Simulation summary

H interstitial at the interface of coherently strained Si0.5Ge0.5 on Si(001), in the Si0.5Ge0.5, 1.4 Å from interface 1, relaxed at charge +1 with bonds to 1 Ge + 1 Si and at charge -1 with bonds to 1 Si; HISS (remark: one site in one model; shallow levels aren't counted; its depth differs with its charge); q(EF = E_VBM), Si0.5Ge0.5 1 e; thermodynamically stable charge state at EF = E_CBM in Si0.5Ge0.5 -1 e
interface of SiO2 on Si0.5Ge0.5(001) (strained to match Si) with a nearby Si dangling bond whose three back bonds go to Ge, O and Si, 0.7 angstroms inside the Si0.5Ge0.5 from interface 2; HSE06 hybrid DFT (remark: one site in one model; shallow levels aren't counted); q(EF = E_VBM), Si0.5Ge0.5 1 e; thermodynamically stable charge state at EF = E_CBM in Si0.5Ge0.5 0.00 e